Q: What does HSE06 hybrid DFT give for K2LaBiSe4 [P2/m]?
A: The calculated band-gap energy is 2.41 eV.

Q: What does PBEsol+DMFT give for W2AlNi [Pmm2] (using the W2IrNi cell parameters)?
A: The calculated band-gap energy is 0.00 eV.

Task: estimate the evGW0@r²SCAN result for Na6OTe2 [P-3m1].
Answer: calculated band-gap energy 3.02 eV

Q: What does DFT-LDA give for BaSr2CaSe2S2 [P2/m]?
A: The calculated band-gap energy is 1.98 eV.